Calculated properties

crystal	symmetry	system	method	average outward displacement of the defect's nearest neighbors [Å]	maximum host-atom displacement [Å]
tetragonal Pd12AuIn3	P4/mmm, No. 123	neutral missing palladium atom (VPd) (site 5 of 5), 32-atom simulation cell	r²SCAN	-0.035	0.062